First-principles data

Calculations on the etch step *NH + HCl(g) → Cl (on 1 Ga) + *NH-H (HCl splitting its H-Cl bond) on GaN(10-10), with one OH on each top Ga and one H on each top N (0.99 nm² cell) with r2SCAN+rVV10 (remark: not checked against measurements) yield an energy of reaction (infinitely separated reactants to product) of 0.83 eV.

With r2SCAN+rVV10, we obtain for a vacuum-separated HfO2 (001) slab containing 6 cation planes and constructed from the non-centrosymmetric orthorhombic structure (space group Pca2_1) (1 HF added per 26 Å² cell on each of the two surfaces, polar c axis, (+) and (−) faces those of the as-cut slab) (remark: not checked against measurements) an energy of the uncleaved crystal above the bulk monoclinic phase (space group P21/c) of 44.8 meV per cation.

Calculations on a N vacancy in beta-silicon nitride (charge 0, spin 1/2, on the N site with 3 Si at a mean 1.73 Å, about Cs symmetry, nucleus: Si with 3 N at 1.73 to 1.74 Å, with the most spin) with r2SCAN on HSE06 geometries (remark: the isotropic part lacks core polarization) yield an isotropic ²⁹Si hyperfine parameter A_iso of -824 MHz and a ²⁹Si dipolar hyperfine coupling T (A∥ = a_iso + 2T) of -49.3 MHz.

With ωB97M-V//ωB97X-D3(BJ), we obtain for gaseous SiF2Cl (name: chlorodifluorosilyl radical) an energy of the relaxed cation relative to the cation at the neutral geometry of -1.46 eV and an energy of the relaxed anion relative to the anion at the neutral geometry of -0.92 eV.

Calculations on gaseous Ni(NMe2)⁻ (triplet, anion of: (dimethylamido)nickel) with ωB97X-D3(BJ) (remark: a ground state's spin is unsure) yield a Hirshfeld charge on Ni of -0.50 e, a q_Hirshfeld(NMe2) of -0.51 e, a net Hirshfeld spin population at the Ni site of 1.86 and a Hirshfeld spin pop. on NMe2 of 0.14.

With HSE06 ΔSCF on r2SCAN+rVV10 geometries, we obtain for an Al atom (in AlCl; bonded to Cl, and to 3 O of the surface) of the adsorbed product of the step O-H* + O-AlMeCl* → (O)2AlCl* + CH4 (earlier: AlMe2Cl monomer binds at O-H and loses Me as CH4) on hydroxyl-covered (0001) face of alpha-Al2O3 bearing 15.3 bridged OH groups per square nanometre (surface coverage 0.73 nm⁻²) (remark: its lab check passed, but had no case like this; the product may have lower forms) an Al 2p3/2 chemical shift referenced to the substrate's own Al 2p3/2 line of 0.56 eV.

Calculations on a Hf atom (bonded to 4 N) of intact adsorbed Hf(NMe2)4 on clean (110) surface of tungsten (surface coverage 0.88 nm⁻²) with r2SCAN ΔSCF on r2SCAN+rVV10 geometries (remark: not checked against measurements; at best metastable, as a reacted form is lower; less sure for a transition metal in a compound) yield a core-level Hf 4f7/2 binding-energy shift (relative to Hf bonded to 4 N in gaseous Hf(NMe2)4, after adding the adsorbate-free surface's work function) of -0.24 eV, an initial-state part of the Hf 4f7/2 shift (relative to Hf bonded to 4 N in gaseous Hf(NMe2)4, after adding the adsorbate-free surface's work function) of 2.18 eV and a final-state (screening) part of the Hf 4f7/2 shift (relative to Hf bonded to 4 N in gaseous Hf(NMe2)4, after adding the adsorbate-free surface's work function) of -2.42 eV.

Calculations on sphalerite-structure ZnO:Mg (25 at.% of cations) (fully relaxed Zn36Mg12O48 supercell, one special quasi-random structure) with r2SCAN+rVV10 (remark: not checked against measurements) yield an a-axis lattice parameter of 4.541 Å.

Calculations on substitutional W on the Hf site in ordered Hf0.5Zr0.5O2 in Pc (spin magnetic moments of 0 and 1 μB in charge states +2 and +1, respectively) with r²SCAN (remark: such energies were too low in their lab check) yield a vertical emission energy for radiative electron capture at charge state +2 of 1.16 eV and an optical ionization energy (vertical) for electron detrapping from charge +1 of 2.89 eV.

With rev-vdW-DF2//r2SCAN+rVV10, we obtain for the reaction Hacac → acac* + H* (by O-H scission; Hacac = acetylacetone (enol)) on pristine C54-TiSi2(001) (1.57 nm² supercell) (remark: not checked against measurements; other bonds change too; the slab has a lower form) a ΔE, separated reactants → adsorbed products, annealed surface of -2.87 eV.

With optB88-vdW on rev-vdW-DF2 geometries, we obtain for an ordered monolayer of the phosphonic acid C6H7O3P (R-PO(OH)2 → RPO3* + H2, R = phenyl) on (100) face of bare copper (remark: this kind of calculation missed its lab check) a packing density with the lowest energy per molecule among 3.94, 4.51 and 5.26 of 3.94 molecules/nm².

With r²SCAN, we obtain for an O atom (bonded to 1 In, 1 Ga and 2 Zn; 3.18 Å from the defect) at interstitial H (charge +1; as a hydroxyl; nearest metals Zn at 2.3 Å, Zn at 2.3 Å, Zn at 2.5 Å, In at 2.6 Å and Ga at 2.9 Å) in amorphous InGaZnO4 (a-InGaZnO4) (remark: not checked against measurements; a learned potential made the glass; without the cell's charged background, about 0.2 eV higher per unit of positive charge; with the core hole its sign may differ) an O 1s binding energy shift in the initial-state approximation, relative to the O mean in the pristine film of 0.73 eV and a defect-induced initial-state shift in the O 1s binding energy of the same atom of 0.15 eV.

Calculations on hexagonal 2H-WS2 (P63/mmc) with W sites 3.12% occupied by Nb (5.7×10²⁰ dopants/cm³) (neutral dopants periodically arranged in the layered bulk, cell fixed to the undoped r2SCAN+rVV10 one, spin-orbit interaction omitted) with TASK on r2SCAN+rVV10 geometries (remark: the same calculation in HSE06 missed its lab check) yield a calculated bandgap shift upon doping, measured between the host-like band edges of -0.045 eV.

With RPBE//rev-vdW-DF2, we obtain for the reaction Ir(C2H4)2(Cp)* + O* → Ir(cyclo[CCHCHCHCH])(C2H4)2* + OH* on Ir(111) (remark: a lower path, on which other bonds change too, may exist) an activation barrier with respect to the separately adsorbed reactants of 0.60 eV.

With HISS + one-dimensional multiphonon theory with HSE06 coupling, we obtain for substitutional Mn on the La site in hexagonal lanthanum oxide (N↑ − N↓ equivalent to 3 μB at q = +1 and 4 μB at q = 0, higher-lying local minimum at q = 0) (remark: one charge is never the lowest (negative U); from an extrapolated curve; other routes probably dominate; such values missed their lab check badly, and real capture can be far faster) an electron-capture cross section of the +1 charge state at 300 K, direct multiphonon process of 2.7e-23 cm².

With ωB97M-V//r2SCAN+rVV10, we obtain for SiH4 adsorbed on amorphous SiO2 (F: 4.1 nm⁻²) (associative (non-dissociative) adsorption at 0.69 nm⁻²) (remark: not checked against measurements; one small patch, and a learned potential made the glass; the surface is metastable, as it has a lower form) an adsorption energy (negative if bound) of -0.31 eV.